DFT results

MS0 predicts that Se replacing Bi (Se_Bi) (site 3 of 3) in Y₄SbBi₃ (P2/c, no. 13) (1 of 12 replaced) (remark: doubtful) has a N(E) within ~0.4 eV of EF of 0.177 states/eV per atom.

r2SCAN gives neutral Au on the Nb site (Au_Nb) in NbAu₂ (I4/mmm, no. 139) (supercell of 27 atoms) an average nearest-neighbor outward relaxation at the defect site of 0.018 Å and a maximum change in position of a host atom of 0.030 Å.

HSE06 gives a neutral C self-interstitial (Cᵢ) in Ti₂NbC₂N (I4mm, no. 107) (pure-element reservoirs, 30-atom supercell) (remark: doubtful: it includes the strain energy of another functional's geometry) a formation energy E_f of 4.93 eV.

PBEsol gives Pb replacing Sc (Pb_Sc) in YScIn₂N₄ (P2/m, no. 10) (1 of 4 replaced) an energy of substitution of 6.07 eV.

r2SCAN+D3(BJ) gives S replacing Br (S_Br) (next to 3 Mo) in WMoAs₂Br₂ (P3m1, no. 156) (1 of 8 replaced) a calculated widest DOS gap near the Fermi level EF of 0.493 eV and a calculated E_LUMO − E_HOMO of 0.000 eV.

HISS predicts that a 2D sheet of CrTe₂I (C2/m, no. 12) (number of layers: 1) has a magnetic moment of 0.75 μ_B/atom.

HSE06 gives MgZn₂Se₂Te (Imm2, no. 44) an enthalpy of formation of -0.92 eV/atom.

WC gives the (1 1 0) facet of TiVZn₄ (P4/mmm, no. 123) (7.7 Å thin film) (remark: doubtful) a N(E) within ~0.2 eV of EF of 0.663 states/eV per atom, a spin polarisation in the vicinity of the Fermi level of -8.89 % and a highest spin magnetic moment among all atomic sites of 1.472 Bohr magnetons.